DFT results

- trigonal Cd5ZnS4Te2 in P3m1: GAM average volume per atom 29.5 Å³/atom